DFT results

compound & case & functional & remark & E_sol(In) per In, bixbyite In2O3 absorbed, monoclinic ZrO2 expelled [eV per In] & magnitude of the doping-induced change in the vacuum-level step [eV] \\
\hline
freestanding (100)-oriented ZrO2 thin film 6 cation layers thick, cut from the ferroelectric orthorhombic Pca2_1 phase & polar axis c, bare 1×2 supercell (51 Å²), 2 In_Zr and 1 V_O in the middle layers & LDA on r2SCAN+rVV10 geometries & not checked against measurements; the doped film is only metastable; includes a rearrangement of a face & 0.782 & 0.21 \\